DFT results

YHTe$_2$ (space group P2$_1$/m)
functional: LDA
remark: doubtful: it includes the strain energy of another functional's geometry
ΔH$_f$: -0.8 eV/atom

intermetallic SrIrGa$_3$ (space group I4mm)
functional: SevenNet-l3i5 (machine-learned potential)
ΔH$_f$: -0.5 eV/atom

CsYCdCl$_6$ (cesium yttrium cadmium chloride) (space group P312)
functional: r2SCAN+SOC
ΔH$_f$: -2.2 eV/atom

Sr$_2$HgMoO$_6$ (strontium mercury molybdenum oxide) (space group I4/m)
functional: PBEsol
ΔH$_f$: -2.1 eV/atom

SiP (space group R$\bar{3}$m)
functional: HSE06+D3(BJ)
remark: doubtful: it includes the strain energy of another functional's geometry
ΔH$_f$: -0.1 eV/atom
experiment: SiP (Cmc21): formation enthalpy = -62 kJ/mol (298 K, relative to white phosphorus)

intermetallic Ir$_7$Cd (space group Fm$\bar{3}$m)
functional: PET-MAD-S 1.6 (machine-learned potential)
ΔH$_f$: 0.1 eV/atom

Li$_3$YP$_2$ (lithium yttrium phosphide) (space group P$\bar{3}$m1)
functional: RPA@r2SCAN
ΔH$_f$: -1.2 eV/atom

FrFeF$_6$ (francium iron fluoride) (space group R$\bar{3}$m)
functional: HSE06
ΔH$_f$: -2.2 eV/atom

Cs$_3$ClI$_2$ (space group P$\bar{3}$m1)
functional: r2SCAN
ΔH$_f$: -2.0 eV/atom

TiVC (space group Cmmm)
functional: r2SCAN
ΔH$_f$: -0.7 eV/atom

W$_2$CSi (space group Pmn2$_1$)
functional: MACE-MPA-0 (machine-learned potential)
ΔH$_f$: 0.1 eV/atom

ZrPtS$_2$Se$_2$ (space group C2/m)
functional: rVV10
ΔH$_f$: -0.8 eV/atom